First-principles data

1. Ca2GaGeN (P21/m): r2SCAN E_f -0.85 eV atom⁻¹
2. rhombohedral Lu2Rh3Ge (R-3m), (01-15) facet: r2SCAN WF 3.85 eV
3. tetragonal La2SbO (P4/nmm): r2SCAN mass density 6.64 g/cm³, E_hull (compound itself excluded from the hull) 18 meV atom⁻¹, cohesive energy (E_coh) 5.65 eV atom⁻¹, Fermi-level density of states 0.53 per eV per atom
4. cubic LaIrSi (P2_13), (201) facet: r2SCAN WF 3.50 eV
5. Mg24Ni7MnO32 (Pm-3m): r2SCAN+U bulk modulus K 176 GPa
6. tetragonal Ni8Pt (I4/mmm): r2SCAN volume per atom 11.1 Å³ per atom
7. monoclinic PdTe5 (P2/m), (001) facet: RPBE H adsorption energy (RPBE) 0.63 eV, OOH adsorption energy (RPBE) 4.333 eV, ΔE(*H) − ΔE(*OOH) (GGA-RPBE) -3.70 eV
8. triclinic KMo2SbO8 (P-1): G0W0@r2SCAN calculated minimum direct gap minus fundamental gap from G0W0, excluding exciton binding 0.04 eV
9. orthorhombic Hf2Cu2Ga3 (Cmmm): r2SCAN E_f -0.34 eV atom⁻¹
10. monoclinic PrCuS2 (P2_1/c): r2SCAN E_f -1.60 eV atom⁻¹
11. cubic ZrNi2 (Fd-3m): r2SCAN net spin moment 0.00 Bohr magnetons per atom
12. tetragonal ZnCN2 (I-4m2): r2SCAN+rVV10 net spin moment 0.00 Bohr magnetons per atom
13. monoclinic WN16S15F48 (Cm): HSE06+D3 calculated band-gap energy 5.56 eV
14. hexagonal ScAgGa (P-6m2): r2SCAN volume per atom 18.4 Å³ per atom
15. monoclinic AgGaTeS (Cc), cobalt replacing gallium: r2SCAN+rVV10, against HSE06's band edges defect acceptor level above the valence band edge 0.40 eV, trap depth of the deepest defect level, relative to the nearest band edge 0.40 eV
16. tetragonal ScZr2Bi (I-4): r2SCAN+rVV10 average surface energy of the equilibrium crystal shape 1.35 J/m2, Wulff area ratio A_{hkl}/A_total for the dominant form 36 %, flatness of the crystal's equilibrium form 1, particle elongation (Gibbs–Wulff construction) 1.06, sphericity of the Wulff shape 0.95, E_f of a 5 nm nanoparticle -0.148 eV atom⁻¹
17. cubic TiNi27Si26 (Pm-3m), (110) facet, ISPIN = 1: r2SCAN E_surf 0.60 J/m2
18. monoclinic NaNdFeWO6 (P2_1): HSE06 E_f -2.44 eV atom⁻¹
19. monoclinic FeGa31Sb24As8 (Cm): r2SCAN+rVV10 mass density 5.55 g/cm³, E_hull (compound itself excluded from the hull) 35 meV atom⁻¹, cohesive energy (E_coh) 3.20 eV atom⁻¹, Fermi-level density of states 0.00 per eV per atom
20. Zr3GaO (Cmcm), (010) surface: r2SCAN E_surf 1.62 J/m2
21. ZrNb2C (Cmmm): r2SCAN+rVV10 mass density 7.39 g/cm³, E_hull (compound itself excluded from the hull) 87 meV atom⁻¹, cohesive energy (E_coh) 7.25 eV atom⁻¹, Fermi-level density of states 0.54 per eV per atom
22. cubic Ta4C3N (Pm-3m): r2SCAN G-modulus 213 GPa, Young's modulus E 530 GPa
23. orthorhombic ScNiGa2 (Cmcm): r2SCAN bulk modulus K 119 GPa
24. hexagonal CrGe2 (P6_222): r2SCAN E_f 0.18 eV atom⁻¹